[LDA] LiScSe2 (space group Pna21), at the lattice parameters of LiInSe2 (remark: doubtful): hole effective mass (harmonic mean over directions) = 2.029 m_e
[PBE+D3(BJ)] Mg5Zn2O7 (space group C2/m) (remark: doubtful: the cell isn't fully relaxed): hole effective mass (harmonic mean over directions) = 1.572 m_e
[optB88-vdW] CrO3 (space group Ama2), +2% [100] uniaxial strain (remark: doubtful): hole effective mass (harmonic mean over directions) = 2.159 m_e
[PBEsol] HgZn3Te4 (space group Amm2): hole effective mass (harmonic mean over directions) = 0.110 m_e
[PBEsol] TaSbO5 (space group P2/m): hole effective mass (harmonic mean over directions) = 1.600 m_e, Hill shear modulus = 99.47 GPa, isotropic Young's modulus in the Voigt–Reuss–Hill (VRH) scheme = 253.9 GPa
[PBE] Mg2ZrGeO6 (space group R3) (remark: doubtful): hole effective mass (harmonic mean over directions) = 1.780 m_e
[PBE+D3(BJ)] In4TeSe2S (space group R3m), under biaxial strain of -0.75% in the (0001) plane: hole effective mass (harmonic mean over directions) = 0.212 m_e, E_strain = 0.793 meV/atom, mean in-plane stress σ∥ (positive = tensile) = -0.556 GPa
[r2SCAN+D3(BJ)] LiCuCl2 (space group R-3m): hole effective mass (harmonic mean over directions) = 1.909 m_e
[PBEsol] GeSi3O8 (space group P-4), +3% uniaxial strain along [100], other dimensions held (remark: doubtful): hole effective mass (harmonic mean over directions) = 4.427 m_e
[vdW-DF] GaBN2 (space group P-62m), at 1 GPa: hole effective mass (harmonic mean over directions) = 1.188 m_e
[LAK] Cd2TiSnO6 (space group R3), +2% (0001) biaxial strain, out-of-plane dimension fixed (remark: doubtful): hole effective mass (harmonic mean over directions) = 1.583 m_e
[PBEsol] CsGeCl3 (space group Pm-3m), at the lattice parameters of CsGeBr3: hole effective mass (harmonic mean over directions) = 0.143 m_e
[GLLB-SC] WSSe (space group Cm), +1.5% [010] uniaxial strain: hole effective mass (harmonic mean over directions) = 0.735 m_e
[LDA] B3N2P (space group Cm), +1.2% [010] uniaxial strain: hole effective mass (harmonic mean over directions) = 0.529 m_e
[rev-vdW-DF2] WMoSe4 (space group Pmma): hole effective mass (harmonic mean over directions) = 0.977 m_e
[rVV10] Y2PF3 (space group Cmmm), at 6 GPa: hole effective mass (harmonic mean over directions) = 1.920 m_e
[PW91] LaScO3 (space group P3m1): hole effective mass (harmonic mean over directions) = 2.122 m_e
[PBEsol] KLi2F3 (space group Immm), at 4.5 GPa (remark: doubtful): hole effective mass (harmonic mean over directions) = 3.015 m_e
[GLLB-SC] Sn4S5Se3 (space group P3m1), under biaxial strain of +3% in the (0001) plane: hole effective mass (harmonic mean over directions) = 0.893 m_e
[revPBE] GeS, sheet: hole effective mass (harmonic mean over directions) = 0.727 m_e
[mBJ] Mg2TiSiO6 (space group Cm) (remark: doubtful): hole effective mass (harmonic mean over directions) = 4.787 m_e
[PBE] AgCrS2 (space group R-3m) (remark: doubtful): hole effective mass (harmonic mean over directions) = 2.303 m_e
[PBE+D3] Sr2ZnTeO6 (space group C2/m) (remark: doubtful): hole effective mass (harmonic mean over directions) = 1.873 m_e
[RPBE] GeSi2O6 (space group C2): hole effective mass (harmonic mean over directions) = 3.229 m_e